Simulation summary

## adsorbed CH3C(C)CH on Ru(0001) with preadsorbed CN at 2.0 per nm², 1.02 nm² cell
rev-vdW-DF2 results
shortest bond from adsorbate C to surface Ru: 1.99 Å
longest C-C bond length within the adsorbate: 1.50 Å
longest C-H bond length within the adsorbate: 1.11 Å